DFT results

Calculations on the initial uptake of HfCl4 after the inhibitor (dimethylamino)trimethylsilane (100 Pa; a layer with a one-molecule gap in each cell wherever it stays) on clean W(110) compared with amorphous SiO₂ with an OH density of 4.1 nm⁻² (precursor gas at 10 Pa) with transition-state theory on rev-vdW-DF2//r2SCAN+rVV10 (no better than guessing on published processes) (remark: this method missed its lab check on sticking probabilities; first steps on ideal surfaces, not a film's selectivity; one patch of a glass that a learned potential made; the slab has a lower form; this approach missed its lab check on selectivity; uptake on SiO2 may be too high; uptake on W(110) may be too high) yield a log10 of the uptake rate on W(110) over that on SiO2 (150 °C) of 3.1 and a log10 of the uptake rate on W(110) over that on SiO2 (250 °C) of 3.4.